First-principles data

| Compound | Symmetry | System | Theory | Remark | Result |
|---|---|---|---|---|---|
| RhCo2NiAl4 | R-3m | Pb substituting for Al (8-fold site), 25% Pb | vdW-DF2 | - | average DOS within approximately ±0.4 eV of the Fermi level 0.649 states/eV per atom; spin polarisation of the electronic states near the Fermi level -10.48 %; net magnetic moment of the simulation cell (spin only) 0.899 Bohr magnetons; highest spin moment of any atom 0.419 Bohr magnetons |
| Cu2ZnAsS4 | I-42m | Te substituting for S, 1 in 16 | DFT (PBEsol) | - | average DOS within approximately ±0.4 eV of the Fermi level 0.368 states/eV per atom |
| Y8ZnAl2 | P-1 | - | DFT (r2SCAN) | - | average DOS within approximately ±0.4 eV of the Fermi level 0.961 states/eV per atom |
| SrCuGa6 | P4/mmm | neutral Sr vacancy, 32-atom cell | hybrid DFT (HSE06) | - | average DOS within approximately ±0.4 eV of the Fermi level 0.205 states/eV per atom |
| Nb6AsPS12 | Pm | - | MVS | - | average DOS within approximately ±0.4 eV of the Fermi level 0.426 states/eV per atom |
| InGa3N2Sb2 | C2 | - | GAM | - | average DOS within approximately ±0.4 eV of the Fermi level 0.183 states/eV per atom |
| MnPdNiAu | I-4m2 | Ni-site Li, 1/8 substitution | DFT (r2SCAN) | doubtful | average DOS within approximately ±0.4 eV of the Fermi level 0.619 states/eV per atom; spin polarisation of the electronic states near the Fermi level -6.20 %; net magnetic moment of the simulation cell (spin only) 0.918 Bohr magnetons; highest spin moment of any atom 4.194 Bohr magnetons |
| B1 NbC | - | Nb-site Y, 1/27 substitution | r2SCAN+D3(BJ)+SOC | - | average DOS within approximately ±0.4 eV of the Fermi level 0.353 states/eV per atom |
| Ti4SnBiN2 | P-6m2 | neutral Ti vacancy (site 1 of 2), simulation box of 32 atoms | hybrid DFT (HSE06) | - | average DOS within approximately ±0.4 eV of the Fermi level 0.484 states/eV per atom |
| AuIn2 | Fm-3m | Au-site As, 1/8 substitution | DFT (PBEsol) | - | average DOS within approximately ±0.4 eV of the Fermi level 0.333 states/eV per atom |
| 1T-NbSe2 | P-3m1 | Nb-site Re, 1/9 substitution | GFN1-xTB (tight binding) | doubtful: it relaxed to a cell whose proportions differ from the given one's by over 8% | average DOS within approximately ±0.4 eV of the Fermi level 0.891 states/eV per atom |
| AgCu5P | P4/mmm | neutral Ag-on-Cu antisite (12-fold site), simulation box of 28 atoms | DFT (PBEsol) | - | average DOS within approximately ±0.4 eV of the Fermi level 0.342 states/eV per atom |
| CaTi2In2Ga2 | Imm2 | - | DFT (r2SCAN) | - | average DOS within approximately ±0.4 eV of the Fermi level 0.736 states/eV per atom; arithmetic mean of the Voigt and Reuss shear moduli 46.94 GPa; VRH-averaged elastic modulus E 118.0 GPa; ΔE_mix vs. I4/mmm CaTi2Ga4 and I4/mmm CaTi2In4 34.29 meV per atom; isotropic Poisson ratio (VRH) 0.256; polycrystalline P-wave velocity 4.889 km/s |
| Au2Ag7InSn2 | P3m1 | - | BEEF-vdW | - | average DOS within approximately ±0.4 eV of the Fermi level 0.303 states/eV per atom |
| LaAuGa2 | R-3m | Ga-site Ge, 1/16 substitution | vdW-DF-cx | - | average DOS within approximately ±0.4 eV of the Fermi level 0.465 states/eV per atom |
| LaRhSn5 | P4/mmm | Sn-site Sb (11-fold site), 1/20 substitution | optPBE-vdW | doubtful: the cells may differ in a second way, such as a distortion that only some of them made, so their differences needn't come from the stated change | average DOS within approximately ±0.4 eV of the Fermi level 0.465 states/eV per atom |
| Pt12GaSn3 | P4/mmm | Pt-site Pd (site 2 of 5), 1/24 substitution | DFT (PBEsol) | - | average DOS within approximately ±0.4 eV of the Fermi level 0.387 states/eV per atom |
| ZrTi2TaGe2 | P4mm | neutral Ta vacancy, simulation box of 24 atoms | hybrid DFT (HSE06) | - | average DOS within approximately ±0.4 eV of the Fermi level 0.591 states/eV per atom |
| CoCuAgAl2 | Cmcm | - | OFR2 | - | average DOS within approximately ±0.4 eV of the Fermi level 0.561 states/eV per atom; spin polarisation of the electronic states near the Fermi level -38.80 %; highest spin moment of any atom 1.760 Bohr magnetons |
| Ta2NbNi3Al6 | Cm | - | hybrid DFT (HSE06) | - | average DOS within approximately ±0.4 eV of the Fermi level 0.455 states/eV per atom |
| Hf2Mo3Cr | R-3m | neutral Cr-on-Mo antisite, simulation box of 24 atoms | DFT (PBEsol) | - | average DOS within approximately ±0.4 eV of the Fermi level 0.660 states/eV per atom |
| TaWS2Te2 | P-6m2 | Bi substituting for Te, 1 in 8 | vdW-DF2 | - | average DOS within approximately ±0.4 eV of the Fermi level 0.541 states/eV per atom |
| FeGe2 | I4/mcm | Al substituting for Fe, 1 in 8 | r2SCAN+rVV10 | - | average DOS within approximately ±0.4 eV of the Fermi level 0.349 states/eV per atom; spin polarisation of the electronic states near the Fermi level 4.82 %; net magnetic moment of the simulation cell (spin only) 11.13 Bohr magnetons; highest spin moment of any atom 2.258 Bohr magnetons |
| Pt2PdSi4 | R-3m | - | BLYP | - | average DOS within approximately ±0.4 eV of the Fermi level 0.322 states/eV per atom |
| Ti5Ru6Al | Immm | - | DFT (PBEsol) | - | average DOS within approximately ±0.4 eV of the Fermi level 0.348 states/eV per atom |
| V3AlC2 | P63/mmc | C-site B, 1/16 substitution | DFT (r2SCAN) | - | average DOS within approximately ±0.4 eV of the Fermi level 0.469 states/eV per atom |
| Ti5IrGa2 | I4/mmm | - | hybrid DFT (HSE06) | - | average DOS within approximately ±0.4 eV of the Fermi level 0.498 states/eV per atom |
| Y4SnC2Bi | P-6m2 | neutral C vacancy, simulation box of 32 atoms | hybrid DFT (HSE06) | - | average DOS within approximately ±0.4 eV of the Fermi level 0.331 states/eV per atom |
| Ca2CuO3 | Immm | - | DFT (r2SCAN) | - | average DOS within approximately ±0.4 eV of the Fermi level 0.126 states/eV per atom |
| BaBiO3 | P-1 | Bi-site Te (site 2 of 2), 1/6 substitution | DFT (PBEsol) | - | average DOS within approximately ±0.4 eV of the Fermi level 0.100 states/eV per atom |
| Hf2RuGe2 | P4/mbm | - | hybrid DFT (HSE06) | - | average DOS within approximately ±0.4 eV of the Fermi level 0.271 states/eV per atom |
| La2Rh3AuGa4 | P-4m2 | - | hybrid DFT (HSE06) | - | average DOS within approximately ±0.4 eV of the Fermi level 0.608 states/eV per atom |